DFT results

compound & symmetry & theory & hole effective mass (harmonic mean over directions) [mₑ] & Voigt–Reuss–Hill shear modulus [GPa] & VRH Young's modulus [GPa] & largest normal-mode wavenumber at the simulation cell's Brillouin-zone center [cm-1] & Poisson's ratio (Hill) & longitudinal wave speed c$_{L}$ in a polycrystal [km s⁻¹] \\
\hline
CsAuZnTe$_{2}$ & #67 & DFT-PBEsol & 0.489 & 4.97 & 13.72 & 193.7 & 0.380 & 1.991 \\